Calculated properties

Calculations on EuAg2SiSe4 (I222, no. 23) with r²SCAN+rVV10 yield a volume of 24.1 Å³/atom.
With r²SCAN, we obtain for LaCu4Ag8 (I4/mmm, no. 139) an electrons per atom (filled shells, Ag 4d) of 9.8 and a band centre from the Fermi level (filled shells, Ag 4d) of -5.07 eV.
With r²SCAN+rVV10, we obtain for NaCaSmBr6 (P-31c) a distance to the next valence band of 0.05 eV.
Calculations on PuNbO4 (C2/c, no. 15) with HSE yield a calculated least direct gap of 2.67 eV.
With r²SCAN, we obtain for ZrRhGa4 (Cmcm, no. 63) a mean Bader charge (Zr) of 1.51 e, a mean Bader charge (Rh) of -1.19 e and a mean Bader charge (Ga) of -0.08 e.
Calculations on CaCO3 (P321) with r²SCAN yield an electron density of states mass of 2.0 m_e, an effective density of conduction states at 300 K of 7e+19 per cm³, a distance to the next conduction band of 0.12 eV, a hole mass of 3.6 m_e, a hole density of states mass of 9.1 m_e and an effective density of valence states at 300 K of 6.8e+20 per cm³.
With r²SCAN+U, we obtain for BaTbMn2O5 (P4/nmm, no. 129) an electrons per atom (filled shells, O 2p) of 5.1 and a band centre from the Fermi level (filled shells, O 2p) of -4.08 eV.
Calculations on Cs2Rb5Au3O2 (I4/mmm) with r²SCAN yield a volume of 36.6 Å³/atom.
With r²SCAN, we obtain for CaPd3O4 (Pm-3n) an absorption of a small sphere in water (400 to 700 nm) of 18 μm²/μm³ and an absorption of a small sphere in water (700 to 1350 nm) of 4.8 μm²/μm³.
Calculations on Ba3TeS2 (Immm, no. 71) with HSE yield a calculated least direct gap of 2.72 eV, a calculated band gap with spin-orbit coupling of 2.32 eV and a calculated least direct gap with spin-orbit coupling of 2.54 eV.
Calculations on Ti(SO3)2 (P21/c) with r²SCAN+U yield a shear modulus of 28.7 GPa, a Young's modulus of 71.1 GPa, a Poisson ratio of 0.24, a density of 2.90 g/cm³, a hydrostatic bulk modulus of 27.1 GPa and a universal anisotropy index of 7.4.
With r²SCAN+rVV10, we obtain for Ag3Br3F (Cmcm) an absorption of a small sphere in water (400 to 700 nm) of 5.6 μm²/μm³ and an absorption of a small sphere in water (700 to 1350 nm) of 25 μm²/μm³.
Calculations on Ba2Sn2As2P (C2/m, no. 12) with r²SCAN+rVV10 yield a mean Bader basin volume (Ba) of 27.7 Å³, a mean Bader basin volume (Sn) of 25.3 Å³, a mean Bader basin volume (As) of 34.6 Å³ and a mean Bader basin volume (P) of 30.8 Å³.
With r²SCAN, we obtain for DyAgSi (P-62m, no. 189) a wavelength (dip in reflectance) of 570 nm and a reflectance (dip in reflectance) of 46 %.
Calculations on FrKI2 (R-3m, no. 166) with r²SCAN+rVV10 yield a formation energy of -1.68 eV/atom.
Calculations on MnRuAs6 (C2/m, no. 12) with r²SCAN yield a states at the Fermi level of 0.071 per eV per atom.